Calculated properties

## fluorine-terminated silicon (100) in the 2×1 reconstruction (one F at each end of every dimer), one impact of a neutral 50 eV Ar atom, perpendicular incidence, path 1.28 Å from F lying 1.5 Å above the top and 1.26 Å from Si lying at the top itself, slab temperature 0 K, at the time of largest force on the projectile
r2SCAN molecular dynamics results
remark: one trajectory, not a mean
force on the projectile: 33.4 eV/Å
distance from the projectile to the nearest Si atom: 1.55 Å
depth of the projectile (below the host's highest atom, negative above it): 0.03 Å
kinetic energy of the projectile: 17.05 eV